{"compound": "an isolated pair of neutral F and Ba atoms", "system": "lowest electronic state found, spin-unrestricted", "method": "scalar-relativistic r2SCAN", "2M_S at R = 0.2 Å": 1, "2M_S at R = 0.25 Å": 1, "2M_S at R = 0.3 Å": 1, "2M_S at R = 0.35 Å": 3, "2M_S at R = 0.4 Å": 3, "2M_S at R = 0.45 Å": 3}
{"compound": "Nb", "space_group": "Im-3m", "system": "freestanding 1.17-nm-thick (110)-oriented thin film, 5 atomic layers", "method": "RPBE on rescaled r2SCAN geometries", "remark": "not checked against measurements", "formation energy per atom relative to the parent bulk crystal at 0 K [eV per atom]": 0.379, "energy relative to bulk, normalised to the nominal surface area (T = 0 K) [J/m^2]": 1.92}
{"compound": "amorphous multicomponent oxide with In, Ga and Zn cations in a mole ratio of 1:1:4", "system": "Zn atom (bonded to 4 O; 3.36 Å from the defect) at an O vacancy (charge +2; the missing O was bonded to 1 In, 1 Ga and 1 Zn; nearest metals In at 2.2 Å, Zn at 2.3 Å, Ga at 2.8 Å, Zn at 3.1 Å and Zn at 3.4 Å)", "method": "r2SCAN meta-GGA", "remark": "not checked against measurements; a learned potential made the glass; without the cell's charged background, about 0.2 eV higher per unit of positive charge; with the core hole its sign may differ", "initial-state Zn 1s core-level binding energy shift relative to the Zn average in the defect-free film [eV]": 0.38, "Zn 1s binding energy shift in the initial-state approximation, relative to the same atom without the defect [eV]": 0.06}
{"compound": "one ruthenium atom per cell adsorbed on CsCl-type NiAl(110)", "system": "93 Å² surface cell", "method": "r2SCAN meta-GGA", "remark": "not checked against measurements; a lower electronic state was found but not used", "share of surface-reflected electrons that conserve k∥": 0.61, "R_inter (fraction of electrons reflected into another band)": 0.08}
{"compound": "fluorinated monoclinic HfO2(-111), with 18.3 F per nm²", "system": "ligand transfer F* + SiCl4 → Cl* + SiFCl3, which hands Cl to a top Hf atom (originally bonded to 5 F and 3 O; already with 1 Cl in place of as many F), 1.31 nm² cell", "method": "transition-state theory on RPBE//r2SCAN+rVV10", "remark": "r2SCAN+rVV10 missed its lab check on barriers; a higher saddle may lie on the way; the products lie above the transition state; the starting surface has a lower form; the surface is metastable, as it has a lower form", "base-10 logarithm of the forward rate per unoccupied site in s⁻¹, from the gas at 1 Torr, 150 °C": -32.1, "base-10 logarithm of the forward rate per unoccupied site in s⁻¹, from the gas at 1 Torr, 250 °C": -26.0, "base-10 logarithm of the forward rate per unoccupied site in s⁻¹, from the gas at 1 Torr, 350 °C": -21.7}
{"compound": "surface step CH3CO* + O* → CH2CO* + OH* on the (211) face of iridium", "method": "optB88-vdW//rev-vdW-DF2", "remark": "not checked against measurements", "reaction energy at infinite separation of the adsorbed species [eV]": 0.37}
{"compound": "amorphous InGaZnO4 generated with a cooling rate of 270 K/ps", "system": "H atom (neighbours Zn at 1.71 Å (which has 3 O), Zn at 1.85 Å (4 O); nearest O at 2.50 and 2.57 Å) with the most spin in its sphere at interstitial H (charge 0; as H on metal; nearest metals Zn at 1.7 Å, Zn at 1.9 Å, In at 2.7 Å, Ga at 2.9 Å and Ga at 3.1 Å)", "method": "HSE06 on r2SCAN geometries", "remark": "a learned potential made the glass; the structure isn't a minimum in HSE06; this form is never the stable one in HSE06", "Fermi contact term of the ¹H hyperfine interaction [MHz]": 777, "smallest-magnitude eigenvalue of the ¹H hyperfine matrix [MHz]": 773, "¹H HFCC (intermediate-magnitude principal component) [MHz]": 776, "largest-magnitude principal value of the ¹H hyperfine tensor [MHz]": 780}
{"compound": "α-ThSi2-type LaSi2", "system": "(111) top surface, current along [1-10], single crystal with fully diffuse surfaces", "method": "r2SCAN + a Boltzmann size-effect model", "remark": "not checked against measurements; its bulk resistivity comes from a calculation that missed its lab check", "electrical resistivity as a 5 nm thin film at 295 K [micro-ohm cm]": 36.9, "electrical resistivity as a 10 nm thin film at 295 K [micro-ohm cm]": 29.5, "electrical resistivity as a 20 nm thin film at 295 K [micro-ohm cm]": 25.6}
{"compound": "Si(100)(2×1)-H, one H atop each dimer atom", "system": "etch step F2(g) → F (on a further Si and a further Si) + F (on a further Si), with the surface's Si-Si parted (the first reaction of F2 near the Si-Ge back bond of (*Ge)(*Si)(*SiH)SiH; Ge in place of one of the site's Si neighbours), 1.18 nm² cell", "method": "ωB97M-V//r2SCAN+rVV10", "remark": "not checked against measurements", "ΔE from the separated reactants to the product [eV]": -5.76}
{"compound": "Li2Pt", "space_group": "P6/mmm", "system": "r2SCAN structure", "method": "r2SCAN with spin–orbit coupling + Boltzmann transport with a constant mean free path", "remark": "the same calculation in r2SCAN missed its lab check; the lattice has imaginary phonons at 295 K in one or more functionals; so anisotropic that a polycrystal's value can lie far from the mean", "apparent charge-carrier density from the modulus of the mean Hall constant at 295 K [×10²² cm⁻³]": 2.23, "μH/λ at 295 K (mean free path λ in nm) [cm²/Vs]": 2.02}
{"compound": "amorphous In-Ga-Zn oxide (In:Ga:Zn = 5:1:6)", "system": "In atom (bonded to 5 O at 2.12 to 2.18 Å), defect-free, quenched sample 3", "method": "r2SCAN with semicore states", "remark": "such values missed their lab check, which had only other elements; a learned potential made the glass", "nuclear quadrupole interaction constant C_Q(¹¹⁵In) [MHz]": -188}
{"compound": "reaction NbF5(AsH3)(g) + e⁻ → NbF5(g) + AsH3⁺(g) + 2e⁻", "method": "B2GP-PLYP-D3(BJ)//ωB97X-D3(BJ)", "remark": "not checked against measurements", "thermochemical threshold Eth(0 K) [eV]": 10.13}